Calculated properties

LiAuF6 [R-3], -0.8% biaxial strain in the (0001) plane by PBEsol → strain normal to the (0001) plane 0.577 %
indium gold oxide (InAuO) [P4/mmm, tetragonal] by AM05 → density of states within about 0.2 eV of the Fermi level 0.326 states/eV per atom, mean Fermi velocity 6.349 10⁵ m/s
titanium oxide (TiO$_{2}$) [Fd-3m, cubic], biaxially strained by +3% in the (001) plane by PBEsol → energy relative to the unstrained cell 8.321 meV/atom, mean in-plane stress, positive in tension 1.912 GPa
ZnSiO3 [Cm] by PBE+D3 → mean electron mass 0.32 m_e